Q: What does r2SCAN+rVV10 give for a surface W atom (bonded to H and 10 W, and to Si of the adsorbate; level with the adsorbate-free surface's top heavy atom; one of 2 alike) beside intact adsorbed SiH2I2 on clean W(110) (coverage 0.88 per nm²) (remark: at best metastable, as a reacted form is lower)?
A: The W-H bond distance is 1.85 Å, the shortest W–W bond is 2.68 Å, the largest bond length d(W–W) is 3.27 Å and the surface–adsorbate W–Si bond length is 2.47 Å.